First-principles data

| compound | system | method | remark | minimum log10 ratio of the uptake rate on Ru(0001) to that on Ta2O5 at 150 °C | upper estimate of log10 of the uptake rate on Ru(0001) relative to Ta2O5 at 150 °C |
|---|---|---|---|---|---|
| bare Ru(0001) versus amorphous Ta2O5 with 4.7 OH per nm² | initial uptake of bis(ethylcyclopentadienyl)ruthenium after the inhibitor aniline (100 Pa; a layer with a one-molecule gap in each cell wherever it stays), precursor at 10 Pa | transition-state theory on r²SCAN+rVV10 (no better than guessing on published processes) | this method missed its lab check on sticking probabilities; first steps on ideal surfaces, not a film's selectivity; one patch of a glass that a learned potential made; the limits are for a further step that takes 1 s or no time; the slab has a lower form; this approach missed its lab check on selectivity; uptake on Ru(0001) may be too high; uptake on Ta2O5 is rough | 0.0 | 10.2 |